Ga8Cu3Pd2 (space group Cmmm, #65) | PBEsol | near-Fermi-level density of states (DOS, window half-width ≈ 0.4 eV) 0.307 states/eV per atom | Hill-averaged shear modulus GH 29.19 GPa | E_VRH 79.89 GPa | ν (Hill average) 0.368 | isotropic aggregate VP 4.221 km/s | polycrystalline transverse sound velocity 1.927 km/s
Pd5Sn2 (space group C2/c) | HISS | near-Fermi-level density of states (DOS, window half-width ≈ 0.4 eV) 0.255 states/eV per atom
Pd3Co4 (space group P3m1, #156), Cd incorporated on the Pd sublattice (CdPd) (site 1 of 6), 16.7% Cd | PBEsol | near-Fermi-level density of states (DOS, window half-width ≈ 0.4 eV) 1.023 states/eV per atom | DOS spin polarization near EF -63.56 % | total spin moment ms of the cell 15.66 μB | largest atomic spin magnetic moment 1.991 μB
TaHfSSe3 (space group P3m1, #156) | r2SCAN+D3(BJ) | near-Fermi-level density of states (DOS, window half-width ≈ 0.4 eV) 0.346 states/eV per atom
Fe2V5Nb (space group I4/mmm, #139) | r²SCAN | near-Fermi-level density of states (DOS, window half-width ≈ 0.4 eV) 0.718 states/eV per atom
In4Sb2Te9 (space group C2/m, #12) | r2SCAN+rVV10 | near-Fermi-level density of states (DOS, window half-width ≈ 0.4 eV) 0.237 states/eV per atom
V3Ag2S6Se (space group P31m, #157), neutral antisite Se on the Ag sublattice (Se(Ag)), 36-atom cell | r²SCAN (remark: doubtful: the cells may differ in a second way, such as a distortion that only some of them made, so their differences needn't come from the stated change) | near-Fermi-level density of states (DOS, window half-width ≈ 0.4 eV) 0.480 states/eV per atom
ordered PtS0.5Se0.75Te0.75 (space group Pm, #6), I incorporated on the Te sublattice (ITe) (site 2 of 3), 8.33% I | HISS | near-Fermi-level density of states (DOS, window half-width ≈ 0.4 eV) 0.205 states/eV per atom
Mo6NbTa5 (space group Immm, #71) | vdW-DF3-opt2 | near-Fermi-level density of states (DOS, window half-width ≈ 0.4 eV) 0.728 states/eV per atom
Ga3In4BSb8 (space group P3m1, #156) | LDA | near-Fermi-level density of states (DOS, window half-width ≈ 0.4 eV) 0.086 states/eV per atom | mixing enthalpy with respect to P3m1 InBSb2 and P3m1 InGaSb2 -3.650 meV per atom
CoIr2Mo (space group Cmcm, #63), Rh incorporated on the Co sublattice (RhCo), 1 in 8 | r2SCAN-L | near-Fermi-level density of states (DOS, window half-width ≈ 0.4 eV) 0.853 states/eV per atom
Nb2SrKO6 (space group Cmmm, #65), B incorporated on the O sublattice (BO) (site 2 of 2), 1 in 18 | PBEsol | near-Fermi-level density of states (DOS, window half-width ≈ 0.4 eV) 0.232 states/eV per atom
PtIrGe4 (space group I41/amd, #141) | HSE06 | near-Fermi-level density of states (DOS, window half-width ≈ 0.4 eV) 0.201 states/eV per atom
Rh2BaB2 (space group I4/mmm, #139), neutral B monovacancy (VB), 25-atom cell | PBEsol | near-Fermi-level density of states (DOS, window half-width ≈ 0.4 eV) 0.383 states/eV per atom
InZn2AgSc4 (space group R-3m, #166), Sn incorporated on the Zn sublattice (SnZn), 1 in 8 | PBEsol | near-Fermi-level density of states (DOS, window half-width ≈ 0.4 eV) 0.849 states/eV per atom
IrRu (space group Cm, #8), Au incorporated on the Ru sublattice (AuRu) (site 5 of 5), 1 in 15 | r²SCAN | near-Fermi-level density of states (DOS, window half-width ≈ 0.4 eV) 0.937 states/eV per atom